{"compound": "zinc blende Al0.67Sc0.33N with Zn on 8.33% of the cation sites and Si on 8.33% of the cation sites", "system": "stress-free, one quasi-random Al24Sc16Si4Zn4N48 cell", "method": "r²SCAN+rVV10", "cell volume normalized per cation site [Å3]": 23.21}
{"compound": "gallium phosphide", "system": "phosphorus–gallium divacancy (V_P–V_Ga), charge -2, atom: P with 3 Ga at 2.31 to 2.32 Å, 2.1 Å from the defect", "method": "r²SCAN", "ground-state Bader charge of P [e]": -0.70, "defect-induced change in the Bader charge on phosphorus [e]": 0.10}
{"compound": "gas-phase intermediate on the protolysis route from Ta(NH2)I4 + NH3 to Ta(NH2)2I3 + HI", "system": "singlet, whose only reacting bonds are the old H-N and the new Ta-N", "method": "ωB97X-D3(BJ)", "H–I distance (bond formed in the reaction) [angstrom]": 2.35, "hydrogen-iodine bond order from Mayer analysis for the bond that the reaction forms": 0.30}
{"compound": "fluorinated α-Al2O3(0001) with 10.2 F/nm²", "system": "ligand transfer F* + Al(CH3)3 → CH3* + AlF(CH3)2, which hands CH3 to a top Al atom (originally bonded to 2 O and 2 F), 1.37 nm² cell", "method": "rev-vdW-DF2//r²SCAN+rVV10", "remark": "not checked against measurements; the starting site has a lower form", "energy of the deepest minimum found relative to the separated reactants [eV]": -2.20, "reaction energy from the deepest bound state found to the separated products [eV]": 1.72}
{"compound": "atomic I adsorbed on Ni/Si-terminated NiSi(111) precovered with 2.6 PF3 per nm²", "system": "1.16 nm² cell", "method": "optB88-vdW//rev-vdW-DF2", "remark": "the same calculation in rev-vdW-DF2 missed its lab check on clean surfaces", "adsorption energy, with more negative values meaning stronger binding [eV]": -2.80, "adsorption energy difference from the bare surface (positive if weaker) [eV]": 0.00}
{"compound": "hydroxylated monoclinic HfO2(-111), with 2.3 terminal OH and 2.3 bridging OH per nm²", "system": "N atom (in C8H24N4Ta; bonded to 2 C and Ta; one of 3 alike) of the adsorbed product of the step O-H* + Ta(NMe2)5 → O-Ta(NMe2)4* + HNMe2, coverage 0.76 per nm²", "method": "r²SCAN on r²SCAN+rVV10 geometries", "remark": "the product may have lower forms", "ground-state Bader charge of N [e]": -1.25, "final-state Bader charge of N, including the core-hole charge [e]": -1.18, "increase in the adsorbate's Bader electron population with the core hole (an overestimate of the charge transfer)": 0.20, "max–min spread in initial-state N 1s chemical shifts among like atoms [eV]": 0.47}
{"compound": "Ni at the Σ9 (114)[1-10] symmetric tilt grain boundary in fcc Rh", "system": "substituting for Rh, 0.82 solute atoms per nm²", "method": "r²SCAN", "remark": "the functionals differ on the solute's moment", "magnetic moment of the Ni impurity [Bohr magnetons]": 0.66}
{"compound": "clean m-ZrO2(-111)", "system": "C atom (bonded to 3 H and In; C-In 2.19 Å) of intact adsorbed InMe3, coverage 0.75 per nm²", "method": "r²SCAN+rVV10", "shortest C-H bond distance [angstrom]": 1.09, "max. C-H bond distance [angstrom]": 1.10, "height above the topmost non-hydrogen atom of the adsorbate-free surface [angstrom]": 1.8}
{"compound": "Mn₁ on H-passivated diamond(111) (one H per top C atom)", "method": "PBEsol", "remark": "the same calculation in r2SCAN+rVV10 missed its lab check on metal adatoms", "ΔE_ads from the free atom (negative = exothermic) [eV]": -0.104}
{"compound": "gas-phase ligand exchange Ti(CH3)Cl3 + Al(N(CH3)2)3 → Ti(N(CH3)2)Cl3 + Al(N(CH3)2)2(CH3)", "method": "transition-state theory with Eckart tunneling on ωB97M-V//ωB97X-D3(BJ)", "remark": "not checked against measurements; overstated, as the saddle lies below the reactants; the pair may be trapped as a complex", "log10 of the bimolecular rate constant in cm³/(molecule·s) at 100 °C (high-pressure limit)": -16.5, "log10 of the bimolecular rate constant in cm³/(molecule·s) at 200 °C (high-pressure limit)": -16.7, "log10 of the bimolecular rate constant in cm³/(molecule·s) at 300 °C (high-pressure limit)": -16.7, "log10 of the bimolecular rate constant in cm³/(molecule·s) at 400 °C (high-pressure limit)": -16.7}
{"compound": "aqueous Ti(OH)3-OTi(OH)3 + HF2⁻ reaction (Ti–O cleavage, TiO2 cluster model)", "system": "no further explicit waters, etchant at 1 mol/L, a path on which the metal first binds the new group", "method": "r²SCAN-D4/SMD//B3LYP-D4", "remark": "this method missed its lab check; the metal has fewer neighbors than in many solids, so may react far more easily than its film; the metal may hold too few waters; with so few waters the barrier may be far off; ωB97M-V's barriers on metals are below measured ones; forms with a further bridge, which can be much lower, were left out", "free energy of activation ΔG_act (25 °C, max. rise from reactants or any prior minimum) [kJ/mol]": 48.9, "base-10 logarithm of the per-bond Eyring rate in s⁻¹ at 25 °C and an etchant concentration of 1 mol L⁻¹": 4.2}
{"compound": "hydrogenated silicon-rich silicon nitride (SRN, a-SiN:H, H atomic fraction 13%) represented by Si52N56H16", "system": "reaction Si-Si + HCl → Si-Cl + H-Si of one molecule with one Si-Si bond, at one 2.44 Å bond picked as typical, with the attacked Si bonded to 3 N and 1 Si, and the leaving Si to 3 N and 1 Si at angles of 90°, 114° and 119° to the bond, in the product", "method": "r²SCAN+rVV10", "remark": "the glass is a bond-switching model", "partial charge of the attacked silicon from Bader analysis [e]": 3.02, "Bader effective charge of the departing Si atom [e]": 3.00, "Bader charge on the Cl atom of the molecule [e]": -0.77, "net atomic charge of the transferred H from Bader analysis [e]": -0.71}
{"compound": "amorphous In-Zn oxide (In:Zn = 5:1)", "system": "Zn atom (bonded to 4 O at 1.89 to 2.09 Å), defect-free, quenched sample 6", "method": "r²SCAN", "remark": "such values missed their lab check; a learned potential made the glass", "QCC C_Q for Zn-67 [MHz]": -18.3, "quadrupolar asymmetry parameter η_Q": 0.72}
{"compound": "polar o-phase (Pca21) Hf0.5Zr0.5O2 (111) layer between two grounded Pt (111) contacts", "system": "6 cation planes thick, ordered alloy, fcc Pt strained to fit the film, abrupt single-domain model, polarization counted from cubic fluorite, with Ta in place of all the outermost cations and 1/2 O added for each outermost cation at its top interface, polarized away from the top interface", "method": "PBEsol with a finer k-mesh on r²SCAN+rVV10 geometries", "remark": "the same calculation in HSE06 missed its lab check; an electrode reconstructed", "E_C − E_F at the interface that the polarisation points away from [eV]": 1.58, "n-type Schottky barrier with polarisation pointing towards the interface [eV]": 2.06, "Φ_p (P pointing away from the interface) [eV]": 2.40, "p-type SBH (polarization into the interface) [eV]": 1.92}
{"compound": "cubic lanthanum oxide", "system": "tantalum substitutional on lanthanum (Ta_La), on the 24d site with 6 O neighbours at a mean 2.45 Å, with the pure elements as reservoirs", "method": "r²SCAN with HSE06 band edges", "remark": "a lower state may be missing; not checked against measurements", "defect formation energy with E_F halfway between the VBM and CBM [eV]": 0.40, "ground-state defect charge for E_F − E_V = E_g/2 [e]": 2}
{"compound": "S at the coincidence interface of Ru(0001) with Si-terminated 3C-SiC(111)", "system": "most stable site, one solute atom per 0.76 nm², matched at 4:3 surface cells, rotated by 30°, SiC strained by 1.4% and 1.4%", "method": "r²SCAN", "remark": "an idealized interface, with no sites tried inside the SiC", "smallest S-Ru spacing around the S solute [angstrom]": 2.45, "smallest S-C spacing around the S solute [angstrom]": 3.20, "smallest S-Si spacing around the S solute [angstrom]": 3.24, "Bader charge of solute S [e]": -0.56, "volume of the Voronoi polyhedron around the S solute [Å3]": 14.1}